Simulation summary

Q: What does HSE06 on r²SCAN+rVV10 geometries give for the tetragonal polymorph of HfO<sub>2</sub> (P42/nmc) with 6.25% of its cation sites taken by Mg and 12.5% by Ta (zero pressure, one Hf<sub>26</sub>Ta<sub>4</sub>Mg<sub>2</sub>O<sub>64</sub> SQS) (remark: the same calculation in r2SCAN+rVV10 missed its lab check; the tetragonal cell is distorted, and is tetragonal only on average)?
A: The ΔE vs. Pca2_1 is 51.6 meV per formula unit.

Q: What does r²SCAN+rVV10 give for Hf<sub>0.5</sub>Zr<sub>0.5</sub>O<sub>2</sub> in the tetragonal P42/nmc structure with Gd replacing 12.5% of the cations and F replacing 6.25% of the anions (zero pressure, one Hf<sub>14</sub>Zr<sub>14</sub>Gd<sub>4</sub>O<sub>60</sub>F<sub>4</sub> SQS) (remark: this method missed its lab check)?
A: The ΔE vs. Pca2_1 is 29.5 meV per formula unit.

Task: estimate the HSE06 on r²SCAN+rVV10 geometries result for Zn/Mo co-substituted ZrO<sub>2</sub> (monoclinic, P21/c) with cation fractions of 6.25% and 6.25%, respectively (zero pressure, one Zr<sub>28</sub>Zn<sub>2</sub>Mo<sub>2</sub>O<sub>64</sub> SQS) (remark: not checked against measurements).
Answer: ΔE vs. Pca2_1 -51.8 meV per formula unit

Q: What does r²SCAN+rVV10 give for tetragonal (P42/nmc) Hf0.75Zr0.25O2 with Ba on 6.25% of the cation sites and compensating vacancies on 3.12% of the O sites (stress-free, one quasi-random Hf23Zr7Ba2O62 cell) (remark: this method missed its lab check; the tetragonal cell is distorted, and is tetragonal only on average)?
A: The ΔE vs. Pca2_1 is 4.2 meV per formula unit.

Q: What does PBEsol give for tetragonal (P42/nmc) HfO<sub>2</sub> with Se on 3.12% of the anion sites (relaxed lattice, Hf<sub>32</sub>O<sub>62</sub>Se<sub>2</sub> simulation cell) (remark: the same calculation in r2SCAN+rVV10 missed its lab check; the tetragonal cell is distorted, and is tetragonal only on average)?
A: The ΔE vs. Pca2_1 is 37.7 meV per formula unit.

Task: estimate the r²SCAN+rVV10 result for ZrO<sub>2</sub> in the monoclinic P21/c structure, Mg content 3.12% of cation sites, oxygen-vacancy content 1.56% compensating and 3.12% uncompensated, per oxygen site (zero pressure, one Zr<sub>31</sub>MgO<sub>61</sub> SQS) (remark: not checked against measurements).
Answer: ΔE vs. Pca2_1 -25.2 meV per formula unit

Task: estimate the HSE06 on r²SCAN+rVV10 geometries result for the tetragonal polymorph of HfO<sub>2</sub> (P42/nmc) with 6.25% of its cation sites taken by Al and 3.12% by Mo (zero pressure, one Hf<sub>29</sub>Al<sub>2</sub>MoO<sub>64</sub> SQS) (remark: the same calculation in r2SCAN+rVV10 missed its lab check; the tetragonal cell is distorted, and is tetragonal only on average).
Answer: ΔE vs. Pca2_1 4.0 meV per formula unit

Q: What does PBEsol give for non-polar orthorhombic (Pbcn) HfO2 with Sc on 6.25% of the cation sites and V on 6.25% of the cation sites (stress-free, one quasi-random Hf28Sc2V2O64 cell) (remark: not checked against measurements)?
A: The ΔE vs. Pca2_1 is 24.7 meV per formula unit.

Task: estimate the PBEsol result for orthorhombic antipolar HfO<sub>2</sub> (space group No. 61, Pbca) containing strontium on 3.12% and niobium on 6.25% of its cation sites (zero pressure, one Hf<sub>29</sub>Nb<sub>2</sub>SrO<sub>64</sub> SQS) (remark: not checked against measurements).
Answer: ΔE vs. Pca2_1 -17.0 meV per formula unit

Q: What does HSE06 on r²SCAN+rVV10 geometries give for antipolar orthorhombic ZrO<sub>2</sub> (Pbca) with 6.25% of the cations replaced by La and 3.12% of the anions by H (zero pressure, one Zr<sub>30</sub>La<sub>2</sub>O<sub>62</sub>H<sub>2</sub> SQS) (remark: not checked against measurements)?
A: The ΔE vs. Pca2_1 is -1.2 meV per formula unit.

Task: estimate the r²SCAN+rVV10 result for Sr/Nb co-doped orthorhombic Pbcn Hf<sub>0.5</sub>Zr<sub>0.5</sub>O<sub>2</sub> with 6.25% Sr and 12.5% Nb on the cation sites (zero pressure, one Hf<sub>13</sub>Zr<sub>13</sub>Nb<sub>4</sub>Sr<sub>2</sub>O<sub>64</sub> SQS) (remark: not checked against measurements).
Answer: ΔE vs. Pca2_1 43.9 meV per formula unit

Q: What does r2SCAN give for C-substituted t-phase ZrO<sub>2</sub> (space group P42/nmc), 3.12% of anion sites C, 3.12% of O sites vacant for charge compensation (relaxed lattice, Zr<sub>32</sub>C<sub>2</sub>O<sub>60</sub> simulation cell) (remark: the same calculation in r2SCAN+rVV10 missed its lab check)?
A: The ΔE vs. Pca2_1 is -3.5 meV per formula unit.

Task: estimate the PBEsol result for monoclinic (P21/c) Hf0.5Zr0.5O2 with Zn on 6.25% of the cation sites and W on 6.25% of the cation sites (stress-free, one quasi-random Hf14Zr14Zn2W2O64 cell) (remark: not checked against measurements).
Answer: ΔE vs. Pca2_1 -50.3 meV per formula unit

Task: estimate the LDA result for ZrO<sub>2</sub>:Al,Si (antipolar Pbca, Al = 6.25% of cations, Si = 3.12% of cations, compensating V_O = 1.56% of O sites) (zero pressure, one Zr<sub>29</sub>Al<sub>2</sub>SiO<sub>63</sub> SQS) (remark: not checked against measurements; the polar phase is strongly distorted).
Answer: ΔE vs. Pca2_1 18.9 meV per formula unit

Q: What does r2SCAN give for P42/nmc tetragonal Hf<sub>0.25</sub>Zr<sub>0.75</sub>O<sub>2</sub>, Ba on 6.25% of cation sites, compensating O vacancies on 3.12% of O sites (zero pressure, one Zr<sub>23</sub>Hf<sub>7</sub>Ba<sub>2</sub>O<sub>62</sub> SQS) (remark: the same calculation in r2SCAN+rVV10 missed its lab check; the tetragonal cell is distorted, and is tetragonal only on average)?
A: The ΔE vs. Pca2_1 is 4.6 meV per formula unit.

Task: estimate the r2SCAN result for Sc/W co-substituted HfO<sub>2</sub> (monoclinic, P21/c) with cation fractions of 6.25% and 3.12%, respectively (zero pressure, one Hf<sub>29</sub>Sc<sub>2</sub>WO<sub>64</sub> SQS) (remark: not checked against measurements).
Answer: ΔE vs. Pca2_1 -60.1 meV per formula unit

Q: What does PBEsol give for P21/c Hf<sub>0.5</sub>Zr<sub>0.5</sub>O<sub>2</sub> with 6.25% of the cations replaced by Ho, charge-balanced by O vacancies at 1.56% site concentration (zero pressure, one Hf<sub>15</sub>Zr<sub>15</sub>Ho<sub>2</sub>O<sub>63</sub> SQS) (remark: not checked against measurements)?
A: The ΔE vs. Pca2_1 is -46.5 meV per formula unit.

Q: What does HSE06 on r²SCAN+rVV10 geometries give for non-polar orthorhombic (Pbcn) HfO2 with La on 6.25% of the cation sites and compensating vacancies on 1.56% of the O sites, with the dopants filling adjacent cation planes in turn, normal to the polar phase's b axis (relaxed lattice, Hf<sub>30</sub>La<sub>2</sub>O<sub>63</sub> simulation cell) (remark: not checked against measurements)?
A: The ΔE vs. Pca2_1 is 15.2 meV per formula unit.

Task: estimate the r2SCAN result for Ca/Nb co-substituted ZrO<sub>2</sub> (monoclinic, P21/c) with cation fractions of 3.12% and 6.25%, respectively (zero pressure, one Zr<sub>29</sub>Nb<sub>2</sub>CaO<sub>64</sub> SQS) (remark: not checked against measurements).
Answer: ΔE vs. Pca2_1 -46.6 meV per formula unit

Task: estimate the PBEsol result for tetragonal (P42/nmc) HfO<sub>2</sub> with S on 1.56% of the anion sites (relaxed lattice, Hf<sub>32</sub>O<sub>63</sub>S simulation cell) (remark: the same calculation in r2SCAN+rVV10 missed its lab check; the tetragonal cell is distorted, and is tetragonal only on average).
Answer: ΔE vs. Pca2_1 70.6 meV per formula unit

Task: estimate the r2SCAN result for P21/c Hf<sub>0.5</sub>Zr<sub>0.5</sub>O<sub>2</sub> with 18.8% of the cations replaced by Tb, charge-balanced by O vacancies at 4.69% site concentration (zero pressure, one Hf<sub>13</sub>Zr<sub>13</sub>Tb<sub>6</sub>O<sub>61</sub> SQS) (remark: not checked against measurements; the polar phase is strongly distorted; a more distorted form of the stress-free polar phase is lower).
Answer: ΔE vs. Pca2_1 -20.6 meV per formula unit